First-principles data

Q: What does HSE give for Sn2Pb2HgTe5 (space group Cm, No. 8)?
A: The computed bandgap is 0.0 eV.

Task: estimate the r²SCAN+rVV10 result for VMnGaC (space group P63mc, No. 186).
Answer: density of electronic states g(E) within roughly 0.2 eV on either side of the Fermi level 0.301 states/eV per atom, spin polarization around the Fermi energy -61.59 % and highest spin magnetic moment among all atomic sites 2.872 Bohr magnetons

Task: estimate the DFT-LDA result for TiMnPd6 (space group P4/mmm).
Answer: density of electronic states g(E) within roughly 0.2 eV on either side of the Fermi level 0.708 states/eV per atom, spin polarization around the Fermi energy 25.93 %, polycrystalline shear modulus in the Voigt-Reuss-Hill approximation 87.36 GPa, aggregate Young's modulus Y (VRH) 230.7 GPa, C11 282.9 GPa and C12 179.2 GPa

Task: estimate the GGA-PBEsol result for BaHfP2 (space group R-3m, No. 166).
Answer: bulk modulus B 78 GPa

Q: What does MACE-MPA-0 (machine-learned potential) give for Sn2SiGe3Se12 (space group P1, No. 1)?
A: The V/N is 30 Å³ per atom.

Task: estimate the PBEsol+DMFT result for CoCrH6 (space group R-3).
Answer: largest local d moment surviving at long times in the paramagnet 3.250 Bohr magnetons and largest instantaneous d-shell magnetic moment 3.455 Bohr magnetons

Task: estimate the HSE result for SrAuSe2 (space group C2/m, No. 12).
Answer: computed minimum vertical band gap 1.539 eV

Task: estimate the GGA-PBEsol result for MgCrCo2B4 (space group Pmmm, No. 47) (remark: without LO-TO splitting).
Answer: maximum zone-center phonon frequency (no LO-TO splitting) 915 cm⁻¹

Task: estimate the GGA-PBEsol result for BaCuSi (space group P63/mmc, No. 194).
Answer: bulk modulus B 56 GPa

Q: What does EAM (force field) give for TaTiCo6 (space group I4mm, No. 107)?
A: The V/N is 12 Å³ per atom.

Q: What does HSE give for Cd2Zr3O8 (space group C2/m)?
A: The length of lattice vector a is 10.70 Å, the lattice constant b is 6.437 Å, the c lattice constant is 5.529 Å, the calculated density is 5.622 g/cm^3, the mean nearest-neighbour (NN) spacing is 2.096 Å and the β angle of the conventional unit cell is 103.5 deg.

Experimentally, ZrS3 (ZrSe3 type, P21/m) has a smallest direct gap of 2.57 eV (single crystal, E perpendicular to b, optical absorption).
Q: What does DFT-LDA give for ZrS3 (space group Cmcm)?
A: The computed minimum vertical band gap is 0.862 eV.

Task: estimate the HSEsol result for SrMg5P4 (space group P-3m1, No. 164).
Answer: computed bandgap 1.8 eV

Task: estimate the r²SCAN+D3(BJ) result for C26H16S2 (space group P21/c, No. 14).
Answer: formation enthalpy 0.0 eV atom⁻¹

Task: estimate the TM result for Rb2In2PbSn (space group P4mm, No. 99) (remark: doubtful).
Answer: density of electronic states g(E) within roughly 0.2 eV on either side of the Fermi level 0.207 states/eV per atom

Task: estimate the r²SCAN result for ordered Mg0.5Cd0.5Te (space group Amm2, No. 38) (uniaxial ε_[010] = +3%, ε⊥ = 0).
Answer: median optical transition energy 5.051 eV, E_strain 2.756 meV per atom and uniaxial stress (tension positive) 0.931 GPa

Task: estimate the GGA-PBEsol result for FeCo15Ni4 (space group P4/mmm, No. 123).
Answer: V/N 10 Å³ per atom

Task: estimate the r²SCAN result for γ-MgH2 (space group Pbcn).
Answer: Debye temperature derived from elastic moduli 767.6 K

Q: What does DFT-LDA give for L12 TiNi3 (space group Pm-3m, No. 221) (remark: doubtful: the average over energy may be far from the value at the Fermi level itself, and can even change the other way)?
A: The density of electronic states g(E) within roughly 0.2 eV on either side of the Fermi level is 0.511 states/eV per atom.

Q: What does DFT-LDA give for InGa4Al2As7 (space group R3m, No. 160) (remark: doubtful: it includes the strain energy of another functional's geometry)?
A: The formation enthalpy is -0.3 eV atom⁻¹.

Task: estimate the HSE result for TaCo4Au (space group F-43m, No. 216) (without spin polarization).
Answer: density of electronic states g(E) within roughly 0.2 eV on either side of the Fermi level 0.970 states/eV per atom

Q: What does GGA-PBEsol give for HfZrSiO6 (space group P3m1, No. 156)?
A: The conduction-band effective mass is 1.38 m_0.

Q: What does SCAN+rVV10 give for Cr6FeCo5 (space group Immm, No. 71)?
A: The density of electronic states g(E) within roughly 0.4 eV on either side of the Fermi level is 0.824 states/eV per atom, the spin polarization around the Fermi energy is 74.85 % and the highest spin magnetic moment among all atomic sites is 1.738 Bohr magnetons.

Q: What does DFT-LDA give for LiSbO2 (space group P4/nmm, No. 129)?
A: The V/N is 13 Å³ per atom.

Q: What does GGA-PBEsol give for Ni2CuSb (space group P4/mmm, No. 123)?
A: The formation enthalpy is -0.1 eV atom⁻¹.

Task: estimate the r²SCAN+rVV10 result for Hf4VS8Te2 (space group P3m1, No. 156).
Answer: V/N 23 Å³ per atom

Q: What does HSE give for Hf2Ge (space group I4/mcm, No. 140) (biaxially strained by +1.6% in the (110) plane, cell otherwise fixed) (remark: doubtful)?
A: The density of electronic states g(E) within roughly 0.2 eV on either side of the Fermi level is 0.358 states/eV per atom.

Task: estimate the r²SCAN result for Mg2Cd5Te7 (space group R3m, No. 160).
Answer: length of lattice vector a 4.621 Å, c lattice constant 79.05 Å, calculated density 5.124 g/cm^3 and mean nearest-neighbour (NN) spacing 2.821 Å

Q: What does GW (G0W0@HSE06) give for ZrAs2O6F2 (space group P-3m1) (-1.2% uniaxial strain along [0001])?
A: The computed bandgap is 7.4 eV.

Q: What does MACE-MPA-0 (machine-learned potential) give for ordered AlP0.4As0.6 (space group Imm2, No. 44)?
A: The Debye temperature derived from elastic moduli is 414.8 K.

Q: What does MACE-MPA-0 (machine-learned potential) give for A15 V3Si ([110]–[001] shear strain: +2.25%)?
A: The E_strain is 1.491 meV per atom and the τ_shear is 1.675 GPa.

Task: estimate the r²SCAN result for Hf2ZnO (space group Cmcm, No. 63) (remark: doubtful).
Answer: formation enthalpy -1.3 eV atom⁻¹